Crystal  Case  Functional  Remark  Energy of the initial state relative to the neutral passivated site alone and H2 in the gas [eV]
As dangling bond (back-bonded to two Ga) near the Al$_{2}$O$_{3}$/As-terminated GaAs(001) interface  0.7 Å into the GaAs from interface 1, the upper As-terminated (001) face of GaAs against Al2O3, total charge 0, reaction: As-H + H′2 → As-H′ + HH′  RPBE  one path at one site in one model; an end point may not be fully relaxed; not checked against measurements  0.78